{"formula": "Cd5PbS6", "sg": "Pm", "case": "neutral native sulfur interstitial, 24-atom cell, from the pure elements", "xc": "LDA", "remark": "doubtful: it includes the strain energy of another functional's geometry", "defect formation energy [eV]": 1.45}
{"formula": "(110) GeN2Sr surface", "sg": "I-42d", "case": "8.0 Å film", "xc": "LDA", "electron affinity [eV]": 2.49}